First-principles data

TlCrCl3 in Cc by r2SCAN+U+rVV10 => mass per unit volume 4.87 g/cc, ΔE vs. competing phases -11 meV atom⁻¹
MnSeO3 in R3c, double counting: following, kelvin: 600 by PBEsol+DMFT at 600 K, paramagnetic => paramagnetic bandgap E$_g$ calculated with DMFT 4.1 eV, maximum single-axis long-lived local moment of the paramagnetic phase from DMFT 4.9 μB, largest instantaneous local magnetic moment along one axis from DMFT 4.89 μB
Ni$_2$LaB$_6$ in Immm, no. 71 by DFT (r2SCAN) => mass per unit volume 6.27 g/cc, ΔE vs. competing phases 190 meV atom⁻¹, E$_{coh}$ per atom 5.96 eV atom⁻¹, DOS at the Fermi level 0.32 per eV per atom
NiSmSrO$_4$ in I4mm, no. 107 by DFT (PBE) (remark: 4f moments left out) => magnetization M 0.00 Bohr magnetons per atom